Simulation summary

| formula | theory | remark | energy of formation from CH4(g) and H2(g) [eV] |
|---|---|---|---|
| CCHCHC adsorbed on Ru(10-15) | rev-vdW-DF2 | this method missed its lab check | 3.12 |